Q: What does ωB97X-D3(BJ) give for gaseous CoBr(CO)2⁺ (quartet, cation of: bromodicarbonylcobalt)?
A: The cobalt–bromine distance is 2.205 Å, the Co–C interatomic distance (central atom to ligand) is 2.081 Å, the θ_min(Br–Co–C) is 117 degrees, the θ_max(Br–Co–C) is 118 degrees and the θ(C–Co–C) is 117 degrees.

Q: What does ωB97X-D3(BJ) give for gaseous CoBr⁺ (quartet, cation of: cobalt monobromide)?
A: The cobalt–bromine distance is 2.180 Å.